First-principles data

[HSE06 hybrid DFT] Pd1 Pt1 Si2 [P4mm], under uniaxial strain of +1% in the [100] direction: D(E) averaged from about 0.2 eV below to about 0.2 eV above EF = 0.132 states/eV per atom, E_strain = 0.159 meV per atom, uniaxial stress (tension positive) = 0.465 GPa
[GGA-PBEsol] Cd2 La3 Sn4 [C2/m]: D(E) averaged from about 0.2 eV below to about 0.2 eV above EF = 0.483 states/eV per atom, G_VRH = 26.93 GPa, polycrystalline Young's modulus (Hill) = 69.70 GPa, Poisson's ratio (Voigt–Reuss–Hill average) = 0.294, longitudinal sound velocity vl (polycrystalline) = 3.527 km/s, shear sound speed (polycrystalline) = 1.904 km/s
[AM05] PtRhNi [P3m1]: D(E) averaged from about 0.2 eV below to about 0.2 eV above EF = 1.642 states/eV per atom, DOS spin polarization near EF = -28.32 %, maximum atom-resolved spin moment = 0.884 μB
[revTPSS] As2 B1 In2 Sb1 [Imm2]: D(E) averaged from about 0.2 eV below to about 0.2 eV above EF = 0.136 states/eV per atom
[r2SCAN+rVV10] WNi4 [I4/m], +2.4% uniaxial strain along [110]: D(E) averaged from about 0.2 eV below to about 0.2 eV above EF = 0.858 states/eV per atom
[r2SCAN meta-GGA] Fe1 Mn3 Pt4 [P2/m]: D(E) averaged from about 0.2 eV below to about 0.2 eV above EF = 0.448 states/eV per atom, DOS spin polarization near EF = -31.54 %, maximum atom-resolved spin moment = 3.969 μB
[MVS] Ni1 Se2 [C2/m], biaxially strained by +3.6% in the (001) plane: D(E) averaged from about 0.2 eV below to about 0.2 eV above EF = 0.577 states/eV per atom
[rSCAN] As1 Co1 Ru1 [F4̄3m]: D(E) averaged from about 0.2 eV below to about 0.2 eV above EF = 1.223 states/eV per atom, mean Fermi velocity ⟨vF⟩ = 3.683 10⁵ m/s, DOS spin polarization near EF = -51.16 %, maximum atom-resolved spin moment = 0.631 μB
[LDA (VWN)] L12 Fe₃Ga [Pm3̄m], under uniaxial strain of +1.5% in the [111] direction: D(E) averaged from about 0.2 eV below to about 0.2 eV above EF = 0.627 states/eV per atom, mean Fermi velocity ⟨vF⟩ = 2.552 10⁵ m/s, DOS spin polarization near EF = 0.21 %, maximum atom-resolved spin moment = 2.282 μB; vs experimental value: unstrained Fe3Ga (Fm-3m): ordered moment = 1.5 μB (for Fe, 298 K, site A)
[HSE06 hybrid DFT] Ba1 Ge2 [P6/mmm], at the lattice parameters of BaSi₂: D(E) averaged from about 0.2 eV below to about 0.2 eV above EF = 0.504 states/eV per atom, mean Fermi velocity ⟨vF⟩ = 7.384 10⁵ m/s
[vdW-DF-C09] Ti2AlC MAX phase [P63/mmc], +3% biaxial strain in the (10-10) plane: D(E) averaged from about 0.2 eV below to about 0.2 eV above EF = 0.359 states/eV per atom
[HSE06 hybrid DFT] Co1 Ge1 Pt1 Si1 [Pmc2₁], applied [001]–[100] shear of +3.6%: D(E) averaged from about 0.2 eV below to about 0.2 eV above EF = 0.114 states/eV per atom, E_strain = 6.389 meV per atom, shear stress σs = 4.122 GPa
[r2SCAN meta-GGA] Ga1 Mg3 Y4 [P4/mmm], under biaxial strain of +4.5% in the (001) plane, other dimensions fixed: D(E) averaged from about 0.2 eV below to about 0.2 eV above EF = 0.905 states/eV per atom, E_strain = 33.67 meV per atom, mean in-plane stress (negative in compression) = 4.199 GPa
[HSE06 hybrid DFT] Co1 Ir1 La1 [Imma]: D(E) averaged from about 0.2 eV below to about 0.2 eV above EF = 0.371 states/eV per atom
[r2SCAN meta-GGA] Cr3Te2Se2 [C2/m]: D(E) averaged from about 0.2 eV below to about 0.2 eV above EF = 0.322 states/eV per atom, DOS spin polarization near EF = 99.76 %, G_VRH = 28.93 GPa, polycrystalline Young's modulus (Hill) = 73.70 GPa, maximum atom-resolved spin moment = 3.640 μB, Poisson's ratio (Voigt–Reuss–Hill average) = 0.274
[r2SCAN meta-GGA] Mo1 Ta7 [R3̄m], under uniaxial strain of +1.2% in the [11̄00] direction: D(E) averaged from about 0.2 eV below to about 0.2 eV above EF = 1.112 states/eV per atom, E_strain = 1.354 meV per atom, uniaxial stress (tension positive) = 2.017 GPa
[GGA-PBEsol] Hg1 Mn2 Pb1 Te4 [C2/m]: D(E) averaged from about 0.2 eV below to about 0.2 eV above EF = 0.393 states/eV per atom, DOS spin polarization near EF = 50.11 %, maximum atom-resolved spin moment = 3.684 μB
[SG4] Co1 Cu1 Nb2 [I4/mmm], under uniaxial strain of +3% in the [110] direction: D(E) averaged from about 0.2 eV below to about 0.2 eV above EF = 0.990 states/eV per atom
[BEEF-vdW] Pd1 Pt5 Zn4 [P4/mmm]: D(E) averaged from about 0.2 eV below to about 0.2 eV above EF = 0.442 states/eV per atom
[SCAN] N1 Sn1 Y3 [Pm3̄m] (remark: doubtful): D(E) averaged from about 0.2 eV below to about 0.2 eV above EF = 0.561 states/eV per atom
[DFT-LDA] Al1 Ba2 Ni2 [Immm]: D(E) averaged from about 0.2 eV below to about 0.2 eV above EF = 0.833 states/eV per atom
[WC] Cu2 Ga1 S4 Ti1 [I4̄]: D(E) averaged from about 0.2 eV below to about 0.2 eV above EF = 0.356 states/eV per atom, DOS spin polarization near EF = 98.95 %, maximum atom-resolved spin moment = 0.871 μB
[GGA-PBEsol] rutile VO₂, applied [001]–[100] shear of +1.5%: D(E) averaged from about 0.2 eV below to about 0.2 eV above EF = 0.508 states/eV per atom, DOS spin polarization near EF = 82.53 %, maximum atom-resolved spin moment = 1.015 μB, E_strain = 0.910 meV per atom, shear stress σs = 2.010 GPa
[r2SCAN meta-GGA] Al5 Co4 Fe1 [P4/mmm]: D(E) averaged from about 0.2 eV below to about 0.2 eV above EF = 0.356 states/eV per atom, DOS spin polarization near EF = -28.19 %, maximum atom-resolved spin moment = 0.499 μB